First-principles data

Q: What does HSE06@PBE give for a neutral sulfur-site vacancy (site 5 of 6) in WMo₂S₆ (space group Cm, #8) (supercell of 27 atoms)?
A: The computed occupied-unoccupied gap is 0.748 eV.

Q: What does optB88-vdW give for SnSSe (space group P2/m, #10)?
A: The computed direct band gap is 0.913 eV.